Computed values

Q: What does DFT (PBEsol) give for Ni-site Pt (site 2 of 5) in Co2PdNi5 (R3m) (x_Pt = 5%)?
A: The DOS within ~0.4 eV of E_F is 1.325 states/eV per atom, the electron spin polarization in an energy window around E_F is -62.78 %, the total spin magnetic moment of the cell is 27.01 μB and the maximum atom-resolved spin moment is 1.782 μB.

Task: estimate the HSE12s result for Cd substituting for Pb in PbO2 (Pnma) (12.5% Cd).
Answer: DOS within ~0.4 eV of E_F 0.181 states/eV per atom

Task: estimate the r2SCAN meta-GGA result for a neutral Zn monovacancy (site 2 of 2) in Ag12Zn3Ga (P4/mmm) (simulation box of 32 atoms).
Answer: DOS within ~0.4 eV of E_F 0.262 states/eV per atom

Task: estimate the DFT (PBEsol) result for a neutral In-on-Zr antisite (site 2 of 5) in Zr12In3Ga (P4/mmm) (32-atom cell).
Answer: DOS within ~0.4 eV of E_F 0.905 states/eV per atom

Task: estimate the r2SCAN meta-GGA result for a neutral interstitial O atom in Ti3Si2 (P4/mbm) (simulation box of 30 atoms).
Answer: DOS within ~0.4 eV of E_F 0.575 states/eV per atom

Q: What does HSE06 hybrid DFT give for Sr4MgLa (Amm2)?
A: The DOS within ~0.4 eV of E_F is 1.166 states/eV per atom.

Q: What does WC give for Hg-site Ga in Ag3Hg (Pm-3m) (site fraction 1/8)?
A: The DOS within ~0.4 eV of E_F is 0.272 states/eV per atom.

Q: What does TM give for a neutral Al-on-Nb antisite in Nb2Cr3Al (R-3m) (24-atom cell)?
A: The DOS within ~0.4 eV of E_F is 0.766 states/eV per atom.

Q: What does MS0 give for BaAu2Ga2 (I4/mmm)?
A: The DOS within ~0.4 eV of E_F is 0.497 states/eV per atom.

Q: What does r²SCAN+SOC give for Ba2AuTe2F2 (P-4m2)?
A: The DOS within ~0.4 eV of E_F is 0.410 states/eV per atom.

Task: estimate the r2SCAN meta-GGA result for a neutral Zr monovacancy in ZrPd4Zn5 (P4/mmm) (simulation box of 40 atoms).
Answer: DOS within ~0.4 eV of E_F 0.433 states/eV per atom

Q: What does DFT (PBEsol) give for Ir substituting for Co (site 2 of 8) in Co4Pd3 (P3m1) (12.5% Ir)?
A: The DOS within ~0.4 eV of E_F is 1.121 states/eV per atom, the electron spin polarization in an energy window around E_F is -52.72 %, the total spin magnetic moment of the cell is 15.18 μB and the maximum atom-resolved spin moment is 1.987 μB.

Task: estimate the r²SCAN+D3(BJ) result for a neutral Rh-on-vanadium antisite defect in ZrVRh6 (P4/mmm) (simulation box of 32 atoms).
Answer: DOS within ~0.4 eV of E_F 0.818 states/eV per atom

Q: What does HSE06 hybrid DFT give for Ca2PtPd3Si4 (C222)?
A: The DOS within ~0.4 eV of E_F is 0.339 states/eV per atom.

Task: estimate the r2SCAN meta-GGA result for ZrTi2VN4 (R-3m).
Answer: DOS within ~0.4 eV of E_F 0.496 states/eV per atom

Task: estimate the GAM result for Ta2Mo13 (P-1).
Answer: DOS within ~0.4 eV of E_F 0.527 states/eV per atom

Task: estimate the rVV10 result for a neutral Se vacancy (site 3 of 7) in Ti2Sn2SSe7 (P3m1) (36-atom cell).
Answer: DOS within ~0.4 eV of E_F 0.393 states/eV per atom

Task: estimate the DFT (PBEsol) result for Mn2Rh3Si (Cmmm).
Answer: DOS within ~0.4 eV of E_F 0.454 states/eV per atom, electron spin polarization in an energy window around E_F 39.95 % and maximum atom-resolved spin moment 3.803 μB

Task: estimate the HSE06 hybrid DFT result for a neutral Zn-on-Sn antisite (site 2 of 3) in Sr2CaZn3Sn4 (P-4m2) (30-atom cell).
Answer: DOS within ~0.4 eV of E_F 0.252 states/eV per atom

Q: What does DFT (PBEsol) give for Au substituting for Co (next to 4 Co and 8 Pt) in FeCo2Pt3Ni2 (P4mm) (12.5% Au)?
A: The DOS within ~0.4 eV of E_F is 1.283 states/eV per atom, the electron spin polarization in an energy window around E_F is -45.63 %, the total spin magnetic moment of the cell is 33.03 μB and the maximum atom-resolved spin moment is 2.763 μB.

Q: What does HISS give for a neutral P vacancy in Ti6BP2 (P-62m) (27-atom cell)?
A: The DOS within ~0.4 eV of E_F is 0.378 states/eV per atom.

Q: What does HISS give for V6IrNi (Pm-3)?
A: The DOS within ~0.4 eV of E_F is 0.643 states/eV per atom.

Task: estimate the DFT (PBEsol) result for a neutral Ag-on-Pd antisite defect in LaPd4Ag2 (I4/mmm) (simulation box of 28 atoms).
Answer: DOS within ~0.4 eV of E_F 0.390 states/eV per atom

Q: What does HSE06 hybrid DFT give for Au10Zn2Bi (P-1)?
A: The DOS within ~0.4 eV of E_F is 0.280 states/eV per atom.

Task: estimate the r2SCAN meta-GGA result for a neutral Hf monovacancy in HfIn2 (P4/mmm) (simulation box of 24 atoms).
Answer: DOS within ~0.4 eV of E_F 0.685 states/eV per atom

Task: estimate the r²SCAN+rVV10 result for ScRuC2 (P4/nmm).
Answer: DOS within ~0.4 eV of E_F 0.474 states/eV per atom

Task: estimate the HSE03 result for VWIr2 (P4/mmm).
Answer: DOS within ~0.4 eV of E_F 0.630 states/eV per atom

Task: estimate the HSE06 hybrid DFT result for Sc5SiTe5 (C2/m).
Answer: DOS within ~0.4 eV of E_F 0.247 states/eV per atom

Q: What does HSE06 hybrid DFT give for a neutral Cu-on-Pd antisite (site 1 of 2) in Pd6CuGa (P4/mmm) (32-atom cell)?
A: The DOS within ~0.4 eV of E_F is 0.617 states/eV per atom.

Task: estimate the TASK result for a neutral Se monovacancy (site 2 of 3) in PdNb2Se6 (C2/m) (simulation box of 27 atoms).
Answer: DOS within ~0.4 eV of E_F 0.199 states/eV per atom

Q: What does r²SCAN+rVV10 give for GeS (Amm2)?
A: The DOS within ~0.4 eV of E_F is 0.064 states/eV per atom.

Task: estimate the DFT-LDA result for a neutral S-on-Bi antisite defect in Y5Bi4S (I4/m) (simulation box of 30 atoms).
Answer: DOS within ~0.4 eV of E_F 0.332 states/eV per atom